1. polar orthorhombic (Pca21) Hf0.5Zr0.5O2 with Sn on 6.25% of the cation sites, (111) film at -2% biaxial strain, one quasi-random Hf15Zr15Sn2O64 cell, single domain, axis 1 the long one and 3 along the polarization as counted from fluorite: r2SCAN (remark: not checked against measurements) e33 -1.86 C/m2, e31 -1.70 C/m2, e32 -1.77 C/m2, e15 -0.24 C/m2, e24 0.66 C/m2
2. polar orthorhombic (Pca21) Hf0.5Zr0.5O2 with Y on 6.25% of the cation sites and P on 6.25% of the cation sites, stress-free, one quasi-random Hf14Zr14Y2P2O64 cell, single domain, axis 1 the long one and 3 along the polarization as counted from fluorite: HSE06 (remark: not checked against measurements; functionals disagree widely) e33 -1.08 C/m2
3. polar orthorhombic Hf0.5Zr0.5O2 (space group Pca2_1) with 3.12% of the cations replaced by Ba and 3.12% by W, fully relaxed (zero stress), one Hf15Zr15BaWO64 SQS realization, single ferroelectric domain, Voigt axes 1 ∥ long lattice vector and 3 ∥ P counted from fluorite: HSE06 (remark: not checked against measurements) e33 -2.05 C/m2, e31 -3.79 C/m2, e32 -2.05 C/m2, e15 -0.55 C/m2, e24 0.54 C/m2
4. ZnO (wurtzite), Ge content 2.08% of cation sites, compensating cation vacancies 2.08% of cation sites, fully relaxed, single Zn46GeO48 SQS, single domain: HSE06 (remark: not checked against measurements) e33 1.15 C/m2, e31 -0.56 C/m2, e15 -0.42 C/m2, e31,f -1.10 C/m2
5. polar orthorhombic HfO2 (space group Pca2_1) with 3.12% of the cations replaced by La and 3.12% by P, fully relaxed (zero stress), one Hf30LaPO64 SQS realization, single ferroelectric domain, Voigt axes 1 ∥ long lattice vector and 3 ∥ P counted from fluorite: HSE06 (remark: not checked against measurements) e33 -1.19 C/m2, e31 -2.08 C/m2, e32 -1.46 C/m2, e15 -0.26 C/m2, e24 0.51 C/m2
6. o-HfO2 (Pca2_1) anion-doped with S on 3.12% of the anion sublattice, at zero stress, Hf32O62S2 supercell without domain walls, tensor axes: 1 long axis, 3 along P (P = 0 in fluorite): r2SCAN (remark: not checked against measurements) e33 -1.41 C/m2, e31 -1.64 C/m2, e32 -1.52 C/m2, e15 -0.25 C/m2, e24 0.67 C/m2
7. polar orthorhombic (Pca21) ZrO2 with Ge on 6.25% of the cation sites and Ti on 6.25% of the cation sites, stress-free, one quasi-random Zr28Ge2Ti2O64 cell, single domain, axis 1 the long one and 3 along the polarization as counted from fluorite: HSE06 (remark: not checked against measurements; the polar phase is strongly distorted) e33 -2.12 C/m2, e31 -2.61 C/m2, e32 -1.41 C/m2, e15 -0.42 C/m2, e24 0.75 C/m2
8. V,N-codoped polar orthorhombic ZrO2 (Pca2₁) with V on 6.25% of cation sites and N on 3.12% of anion sites, fully relaxed (zero stress), one Zr30V2O62N2 SQS realization, single ferroelectric domain, Voigt axes 1 ∥ long lattice vector and 3 ∥ P counted from fluorite: PBEsol (remark: not checked against measurements; functionals disagree widely) e33 -1.71 C/m2